First-principles data

With HSE06 + SOC, we obtain for valence-band holes in BeSe₂Zn [Pmn2₁, orthorhombic] a thermopower at 300 K for a doping level of 1e+18 cm⁻³ of 435 μV K⁻¹, a thermopower at 300 K for a doping level of 1e+19 cm⁻³ of 244 μV K⁻¹, a thermopower at 300 K for a doping level of 1e+20 cm⁻³ of 95 μV K⁻¹ and a thermopower at 300 K for a doping level of 1e+21 cm⁻³ of 37 μV K⁻¹.
With r²SCAN + SOC, we obtain for valence-band holes in zinc perrhenate [P3̄m1, trigonal] a thermopower at 300 K for a doping level of 1e+18 cm⁻³ of 758 μV K⁻¹, a thermopower at 300 K for a doping level of 1e+19 cm⁻³ of 560 μV K⁻¹, a thermopower at 300 K for a doping level of 1e+20 cm⁻³ of 364 μV K⁻¹ and a thermopower at 300 K for a doping level of 1e+21 cm⁻³ of 181 μV K⁻¹.
With r²SCAN + SOC, we obtain for electrons in La3CuSnS7 [P63] a thermopower at 300 K for a doping level of 1e+18 cm⁻³ of -597 μV K⁻¹, a thermopower at 300 K for a doping level of 1e+19 cm⁻³ of -401 μV K⁻¹, a thermopower at 300 K for a doping level of 1e+20 cm⁻³ of -216 μV K⁻¹ and a thermopower at 300 K for a doping level of 1e+21 cm⁻³ of -57 μV K⁻¹.
Calculations on electrons as charge carriers in tetragonal rutile tin dioxide with HSE06 + SOC yield a thermopower at 300 K for a doping level of 1e+18 cm⁻³ of -306 μV K⁻¹, a thermopower at 300 K for a doping level of 1e+19 cm⁻³ of -130 μV K⁻¹ and a thermopower at 300 K for a doping level of 1e+20 cm⁻³ of -34 μV K⁻¹.